Compound & Symmetry & Case & Functional & Remark & Result & observed \\
\hline
(001)-oriented Ni3Pt surface & C2/m & thickness t = 8.5 Å & r2SCAN meta-GGA & - & average DOS within approximately ±0.2 eV of the Fermi level 0.959 states/eV per atom; spin polarisation of the electronic states near the Fermi level -73.53 %; largest on-site spin moment 0.971 μB & - \\
NiCu2 & Immm & (010) surface, 7.2 Å film & GGA-PBE & doubtful & average DOS within approximately ±0.2 eV of the Fermi level 0.777 states/eV per atom & - \\
FeNi & Pmmn & - & DFT-LDA & - & average DOS within approximately ±0.2 eV of the Fermi level 1.081 states/eV per atom; mean Fermi velocity ⟨v_F⟩ 2.418 10⁵ m/s; spin polarisation of the electronic states near the Fermi level -16.86 %; largest on-site spin moment 2.325 μB & Fe0.5Ni0.5 (alloy, Fm-3m): ordered moment = 2.6 μB (for Fe, neutron diffraction and magnetometry) \\
ReS3TeW & P2_1/m & 2D form, 2 ML & r2SCAN meta-GGA & - & average DOS within approximately ±0.2 eV of the Fermi level 0.417 states/eV per atom & - \\
(100)-oriented D0a NbNi3 surface & - & thickness t = 8.4 Å & r2SCAN meta-GGA & - & average DOS within approximately ±0.2 eV of the Fermi level 0.691 states/eV per atom & - \\
ZrTiSi4 & F222 & (110) surface, 8.6 Å film & GGA-PBEsol & - & average DOS within approximately ±0.2 eV of the Fermi level 0.625 states/eV per atom & - \\
IrSi2Ti & - & film with its surfaces parallel to the (100) planes, ≈8-Å-thick layer with the outermost Ir substituted by Co, indices in the ordered crystal's lattice basis & GGA-PBEsol & - & average DOS within approximately ±0.2 eV of the Fermi level 0.653 states/eV per atom & - \\
Hf3Zr2C5 & Immm & (010) surface, 6.9 Å film & GGA-PBEsol & - & average DOS within approximately ±0.2 eV of the Fermi level 0.164 states/eV per atom & - \\
epsilon-Ti2N & P42/mnm & (100) surface, 5.0 Å film & GGA-PBE & - & average DOS within approximately ±0.2 eV of the Fermi level 1.526 states/eV per atom & - \\
AlNi & - & film with its surfaces parallel to the (110) planes, roughly 10 Å in thickness, outermost Al sites occupied by Ti & GGA-PBE & - & average DOS within approximately ±0.2 eV of the Fermi level 0.610 states/eV per atom & - \\
(110)-oriented GeNV3 surface & Cmcm & thickness t = 5.7 Å & r2SCAN meta-GGA & - & average DOS within approximately ±0.2 eV of the Fermi level 0.698 states/eV per atom & - \\
(10-11)-oriented A7 Sb surface & - & thickness t = 10.8 Å & optB86b-vdW & doubtful & average DOS within approximately ±0.2 eV of the Fermi level 0.159 states/eV per atom & - \\